Simulation summary

We ran r²SCAN on HSE06 geometries on La on Zr's site next to a vacancy of O in ZrSiO4 (I41/amd) (charge -2, spin 1/2, about Cs symmetry, nucleus: O with 1 Si at 1.69 Å and 2 Zr at 2.11 to 2.32 Å, 2.32 Å from the atom with the most spin) and found that its quadrupolar coupling constant χ of oxygen-17 is -2.30 MHz and its N↑ − N↓ in the atom's Voronoi cell is 0.006 electrons.
When a shorted capacitor of wurtzite Al0.67Sc0.33N (0001) between Ti-ended TiN(111) electrodes (8 cation planes thick, ordered alloy with zigzag chains of the rarer cation, rock-salt TiN strained to fit the film, single domain, with Ga in place of all the outermost cations at its top interface, polarized toward the top interface) is calculated with RPBE on r²SCAN+rVV10 geometries (remark: not checked against measurements; the electrode is strained by up to 5.6%; an interface reacted), the top-contact Schottky barrier for electrons minus that of the stoichiometric contact is -1.10 eV.
We ran r²SCAN on interstitial Cr diffusion in TiTaN2 (I41/amd) (an ordered alloy) (remark: not checked against measurements) and found that its activation energy for migration in the [100] direction is 0.98 eV, its Em (3D) is 1.03 eV and its solution energy at the highest saddle point, relative to bulk Cr is 7.11 eV.
When a defect pair of In on the Hf site and N on the O site in baddeleyite-type hafnium oxide (in its lowest form at each charge) is calculated with r²SCAN (remark: not checked against measurements), the E(+3/+1) - E_VBM is 0.76 eV, the pressure coefficient of ε(+3/+1) − EV is -14 meV/GPa and the pressure coefficient of the depth of the (+3/+1) charge transition level below the conduction band edge is 20 meV/GPa.
We ran r²SCAN + harmonic transition-state theory on F migration by the interstitial mechanism in Zr (P63/mmc) (in the fastest direction, nearly isotropic, under 1 bar each of HF and H2, as if the solution stayed dilute and no compound formed) (remark: not checked against measurements; beyond the dilute limit, so only a formal value) and found that its log₁₀ of the permeability Φ (atoms m⁻¹ s⁻¹) at 100 °C is 19.7, its log₁₀ of the permeability Φ (atoms m⁻¹ s⁻¹) at 400 °C is 18.9 and its log₁₀ of the permeability Φ (atoms m⁻¹ s⁻¹) at 800 °C is 18.6.
When the breaking of the Si-N bond of Si(OSiH3)2(NH2)-NHSiH3 by HF together with HCl in water (silicon oxynitride cluster model) (3 further explicit waters, etchant at 1 mol/L, its parts already together, an alternative to the lowest path found, associative path) is calculated with ωB97M-V/SMD//B3LYP-D4 (remark: this method missed its lab check; ωB97M-V's Si-N barriers are far below those from measured etch rates), the Gibbs free energy of activation ΔG‡ at 25 °C for the greatest climb from the reactants or any previously reached minimum is 50.3 kJ mol⁻¹.
When the band of the Si-O stretch of O bonded to Si and Ta (mixed with the Ta-O stretch of O bonded to Si and Ta; one mode per cell) at the reacting site after the step Ta-O-H* + HfCl4 → Ta-O-HfCl3* + HCl (earlier: TaCl5 binds at O-H and loses Cl as HCl, then H2O replaces the grafted group's Cl with OH, releasing HCl (four times)) on low-cristobalite SiO2(101) (single-silanol coverage: 4.9 nm⁻²) (1.6 nm² cell) is calculated with r²SCAN+rVV10 (remark: not checked against measurements; the product may have lower forms), the integrated IR absorption intensity per cell, polarised along the surface normal is 320 km/mol.
When a Si atom (in C6H18N3Si; bonded to 3 N, and to Pt of the surface) of reacted SiH(NMe2)3 (split into C6H18N3Si (on Pt) and H (on Pt)) on bare Pt(111) (coverage 0.94 per nm²) is calculated with RPBE ΔSCF on r²SCAN+rVV10 geometries (remark: its lab check passed, but had no case like this; other products may be lower), the Si 2p3/2 BE (vs. EF, one-point calibration to experiment) is 101.02 eV.
We ran RPBE ΔSCF on r²SCAN+rVV10 geometries on a C atom (bonded to H, O and 2 C; one of 4 alike) of intact adsorbed Ti(OiPr)4 on bare NiSi(010), in the setting Pnma, whose b is the shortest axis (coverage 0.44 per nm²) (remark: not checked against measurements; the thin slab distorts; the surface is metastable, as it has a lower form; partly dissociated, with a bond stretched by over 18%) and found that its core-level C 1s binding-energy shift (relative to C bonded to H, O and 2 C in gaseous Ti(OiPr)4, after adding the adsorbate-free surface's work function) is -0.47 eV.
When a silicon vacancy (V_Si) in the vicinity of the Si(001)-Al2O3 interface (0.4 Å into the Si from interface 2, the lower (001) face of Si against Al2O3, at a site bonded to 2 O + 2 Si) is calculated with HISS (remark: one site in one model; includes a wider rearrangement of the stack; the carrier is trapped on other atoms nearby; its rebonding leaves an atom further out short of a bond; not converged with the cell's size; the same calculation in HSE06 missed its lab check), the effective correlation energy U for defect charge q = +1 is 0.31 eV and the effective correlation energy U for defect charge q = 0 is 0.66 eV.
When the recoil ejection of TiCl from the surface of clean TiN(100) after replacing N with 3 Cl at 1.4 nm⁻² (kick along the outward normal to the group TiCl as a whole with ligands that it shared with its neighbours, which has 4 Ti-N and 3 Cl-Ti bonds to the surface and whose Ti lies 2.53 Å below the highest atom, 0.71 nm² cell at 0 K, one trajectory after a recoil of 9.946 eV, the departing fragment being the kicked atoms with any ligands that hung on them, less any that have broken away) is calculated with r²SCAN molecular dynamics, the maximum restoring force on the departing fragment is 3.30 eV/Å and the upward displacement of the departing fragment at the peak retarding force is 0.50 Å.
We ran r²SCAN+rVV10 on antipolar orthorhombic Pbca HfO2 with an yttrium cation fraction of 6.25% and a compensating oxygen-vacancy concentration of 1.56% of O sites (clamped to the polar phase's (111) plane at -2% biaxial strain, in its own lowest orientation, one quasi-random Hf30Y2O63 cell) and found that its average effective coordination number of Y is 6.9, its mean bond length around Y is 2.264 Å, its average effective coordination number of Hf is 6.7, its mean bond length around Hf is 2.114 Å, its average effective coordination number of O is 3.4 and its mean bond length around O is 2.119 Å.